Simulation summary

When a Si dangling bond (backed by two Si and one O) with added CH3 near the interface of HfO2/SiO2 on Si(001) (depth 0.5 Å in the Si, lower (001) face against SiO₂, interface 4) is calculated with r²SCAN (remark: one site in one model; the site was built around H, so may be tight; a lower structure may be missing; its depth differs with its charge; not checked against measurements), the CH₃ binding energy (positive = bound) vs. the free radical, charge state 0 before and after is 3.41 eV, the E_bind (> 0 for bound) with respect to free CH₃•, E_F at VBM(Si) is 3.41 eV, the CH₃ binding energy vs. the free radical, positive when bound, E_F at Si mid-gap is 3.41 eV and the ΔE_b (positive if bound) vs. free •CH₃, E_F = E_c of Si is 3.41 eV. We ran HSE06 on a Si dangling bond (backed by three Si) with added CH3 near the interface of SiO2 on Si0.75Ge0.25(001) strained to Si (at a depth of 0.8 Å in the Si₀.₇₅Ge₀.₂₅ from interface 2) (remark: one site in one model; the site was built around H, so may be tight; a lower structure may be missing; its depth differs with its charge; not checked against measurements) and found that its CH₃ binding energy (positive = bound) vs. the free radical, charge state 0 before and after is 2.34 eV, its binding energy of CH₃ (positive for bound) referenced to the free CH₃ radical, E_F at the valence-band maximum of Si₀.₇₅Ge₀.₂₅ is 2.34 eV, its binding energy (positive if bound) relative to a free CH₃ radical, Fermi level at mid-gap of Si₀.₇₅Ge₀.₂₅ is 2.34 eV and its E_b(CH₃) relative to the isolated CH₃ radical, E_b > 0 if bound, E_F = E_C of Si₀.₇₅Ge₀.₂₅ is 2.11 eV. When a Ga dangling bond with three N back-bonds and added CH₃ near the Si₃N₄ interface on the polar faces of GaN (Si₃N₄/GaN interface 1, gallium-polar (0001) orientation of the GaN, 0.6 Å into the GaN) is calculated with r²SCAN (remark: one site in one model; the defect moves or rebonds away from this site; the site was built around H, so may be tight; a lower structure may be missing; its depth differs with its charge; not checked against measurements), the E_b(CH₃) relative to the isolated CH₃ radical, E_b > 0 if bound, E_F = E_C of GaN is 0.77 eV.